DFT results

[optB88-vdW//rev-vdW-DF2] the reaction COH* → OH* + C* on Al/Ru-terminated RuAl(110) (remark: the same calculation in rev-vdW-DF2 missed its lab check): Ea from the adsorbed reactant = 0.80 eV
[r²SCAN+rVV10] β-Si₃N₄(0001) with NH₂ and NH coverages of 6.0 and 6.0 nm⁻², loss peak (mostly the scissor of NH2 bonded to Si) in the infrared difference spectrum (after less before, reacting groups only, field normal to the surface, 20 cm-1 line width) of the step Ru(dmbd)(CO)3 → Ru(dmbd)(CO)2* + CO (dmbd = 2,3-dimethylbutadiene), cell area 1.5 nm² (remark: such values missed their lab check in r2SCAN+rVV10; the product may have lower forms): harmonic frequency = 1536 cm⁻¹
[DD-PBE0 on HSE06 geometries] ordered Hf₀.₅Zr₀.₅O₂ (#7), S_O, polar orthorhombic phase, Hf and Zr in alternate (001) planes, charge -1, spin 1/2, on the O site with 1 Hf and 2 Zr at a mean 2.11 Å, about C1 symmetry, nucleus: Zr with 6 O at 2.10 to 2.38 Å and 1 S at 2.37 Å, with the most spin (remark: hardly checked against measurements for such a metal; much of the isotropic part may be the PAW potential's error; the isotropic part is numerically unsure by about 3 MHz; the orbital term is left out, and may be large; the isotropic part lacks core polarization): isotropic component of the ⁹¹Zr hyperfine tensor = 71.1 MHz
[rev-vdW-DF2] bare Ta(110), ordered monolayer of the carboxylic acid C3H6O2 (R-COOH → RCOO* + ½ H2, R = ethyl), 3.72 molecules per nm², 2 per cell (remark: a carboxylate has bent over, and binds through its carbon too): mean number of surface anchoring bonds = 7.5 per molecule, average O(molecule)–Ta(surface) bond distance = 2.17 Å, average C(molecule)–Ta(surface) bond distance = 2.55 Å
[B2GP-PLYP-D3(BJ)//ωB97X-D3(BJ)] the gas-phase ion-pair formation e⁻ + TeH(OtBu) → TeH⁻ + OtBu⁺ (rearranged) + e⁻ (remark: not checked against measurements): 0 K thermochemical limit for the reaction = 6.00 eV
[r²SCAN+rVV10] Pt_n (n = 3) on O-precovered W(110) (½ ML O in threefold hollows, 2×1 periodicity), lowest-energy flat-lying configuration: d_min(Pt-Pt) in the cluster = 2.73 Å, shortest distance to a surface W atom = 2.59 Å, cluster net charge from Bader analysis = -1.54 e, sum of the Hirshfeld spin moments of the cluster atoms = 0.0 μ_B, cluster adhesion energy referenced to the unrelaxed gas-phase cluster in its supported shape (positive means bound) = 13.15 eV
[finite-field PBEsol] amorphous InGaZnO4 with 6.9 OH per nm², those unreacted O-H bonds that were held in place (4 per cell) around the step O-H* + TiCl4 → O-TiCl3* + HCl, 1.2 nm² cell (remark: not checked against measurements; one small patch, and a learned potential made the glass; each bond is taken as a local mode): total integrated IR intensity of their stretching bands before the step (out-of-plane polarization) = 59 km/mol
[DFT-r2SCAN] hexagonal Ru (#194), cleavage fracture on a (0001) plane decorated with Zn_Ru substitutional defects, 3.95 Zn atoms/nm² (1 per 4 primitive surface cells), charge-neutral supercell, cleaved between atomic layers 2.13 Å apart, Zn on the relaxed cleavage surface (remark: r2SCAN probably overstates the clean faces' magnetism): vacuum work function (of the face with Zn) = 4.8 eV
[rev-vdW-DF2] pristine (111) facet of Al, ordered monolayer of the phosphonic acid C2H7O3P (R-PO(OH)2 → RPO3H* + ½ H2, R = ethyl) (remark: not checked against measurements; a thicker slab binds a little more weakly; a small difference, which magnifies errors): differential reaction energy per molecule from 3.63 to 4.15 molecules/nm² (negative = favorable) = -2.4 eV, differential reaction energy per molecule from 4.15 to 4.84 molecules/nm² (negative = favorable) = -1.9 eV
[rev-vdW-DF2] H₂O* + F* -> HF* + OH* on Ir (100): O-H separation at the saddle point for the dissociating bond = 1.11 Å, forming H-F bond distance at the TS = 1.27 Å, TS imaginary mode frequency with a frozen slab (absolute value) = 50 cm⁻¹, q_Bader(ads) at the TS = -0.51 e, zero-point energy contribution to the forward activation barrier = -0.05 eV
[r²SCAN-D4//rev-vdW-DF2] sublimation 1/4 Mg4(OiPr)4(Me)4(s) → MgC4H10O(g), molecular solid, space group: P2/c, formula units per primitive cell: 2 (remark: the same calculation in rev-vdW-DF2 missed its lab check on differences between like compounds): ΔE_sub (static, no vibrations) = 242.4 kJ/mol, ΔH_subl at T = 298 K = 237.1 kJ/mol
[r²SCAN ΔSCF] monoclinic HfO₂, Ba_Hf-Nb_Hf, charge -1, atom: Ba with 8 O at 2.36 to 3.36 Å, part of the defect (remark: such values missed their lab check, which had only other elements): ΔEB(Ba 3d) relative to Ba_Hf (q = -2) = 0.33 eV, initial-state contribution to the Ba 3d core-level shift relative to substitutional Ba on the Hf site in charge state -2 = 0.33 eV, core-hole screening contribution to the Ba 3d binding-energy shift with respect to substitutional Ba_Hf with charge -2 = 0.00 eV
[RPBE//rev-vdW-DF2] Rh(211) surface step N₂H₄(a) → NH₂NH(a) + H(a) (1.7 MeCp/nm² preadsorbed), surface cell area 1.78 nm² (remark: the layer has a lower arrangement that the search missed): Ea from the adsorbed reactant = 0.81 eV, reverse reaction barrier with respect to separately adsorbed products = 1.24 eV
[DFT-r2SCAN] TiAlN2 (I41/amd), Nb on Ti's site, an ordered alloy (remark: not checked against measurements): Nb impurity formation energy, referenced to bulk Nb and bulk Ti = 1.79 eV
[optB86b-vdW on r²SCAN geometries] tetragonal NbAl₃ (#139), vacancy-mediated migration of K, substituting for Al, as a complex with a vacant Al site (remark: not checked against measurements; an upper bound; activation energies built on it missed their lab check): barrier to migration parallel to the (001) plane = 1.77 eV, upper limit on the migration energy for diffusion in all three dimensions = 2.30 eV, highest transition-state energy among the impurity hops, referenced to the ground-state impurity–vacancy complex = 1.10 eV
[PW6B95-D3(BJ)//ωB97X-D3(BJ)] ligand redistribution InH₂F(g) + SiH₄(g) → InH₃(g) + SiH₃F(g) (remark: not checked against measurements): ΔH_rxn at 298 K = -43.8 kJ/mol